Simulation summary

Lithium at the gallium position paired with arsenic at the nitrogen position in wurtzite GaN (charge -1, spin 1/2, about C3v symmetry, nucleus: Ga with 4 N at 1.90 to 1.97 Å and 1 Li at 2.64 Å, 4.64 Å from the atom with the most spin, mean of 3 alike) was studied in r2SCAN on HSE06 geometries, where its C<sub>Q</sub>(⁶⁹Ga) equals -10.2 MHz and its local spin population from Voronoi analysis equals 0.005 electrons.

Within r2SCAN on HSE06 geometries, magnesium at the gallium position paired with germanium at the gallium position in β-Ga<sub>2</sub>O<sub>3</sub> (C2/m) (charge +1, spin 1/2, on the Ga site with 4 O at a mean 1.84 Å and the Ga site with 6 O at a mean 2.00 Å, about C1 symmetry, nucleus: Ga with 4 O at 1.82 to 1.90 Å, 1.9 Å from the atom with the most spin, the lower in isotropic coupling's size of 2 such) is found to have a C<sub>Q</sub>(⁶⁹Ga) of 28.4 MHz and a local spin population from Voronoi analysis of -0.005 electrons.

Within r2SCAN on HSE06 geometries, gallium at the aluminum position paired with chlorine at the oxygen position in α-Al<sub>2</sub>O<sub>3</sub> (charge +2, spin 1/2, about C1 symmetry, nucleus: Ga with 4 O at 1.80 to 2.11 Å and 1 Cl at 2.33 Å, part of the defect, 2.63 Å from the atom with the most spin) is found to have a C<sub>Q</sub>(⁶⁹Ga) of 45.9 MHz and a local spin population from Voronoi analysis of 0.000 electrons.

Within HSE06, gallium at the silicon position paired with beryllium at the silicon position in 4H-CSi (4H polytype, charge 0, spin 1/2, on the hexagonal site of Si and the hexagonal site of Si, about C1 symmetry, nucleus: Ga with 4 C at 1.97 to 2.09 Å, part of the defect, 3.57 Å from the atom with the most spin) (remark: not fully relaxed; probably depends on the cell's size) is found to have a C<sub>Q</sub>(⁶⁹Ga) of 37.7 MHz, a η of 0.56, a local spin population from Voronoi analysis of 0.002 electrons, an integrated s spin density inside the atomic PAW sphere of -0.002 electrons, a N<sub>p</sub>↑ − N<sub>p</sub>↓ in the atom's PAW sphere of 0.004 electrons and an integrated d spin density inside the atomic PAW sphere of 0.004 electrons.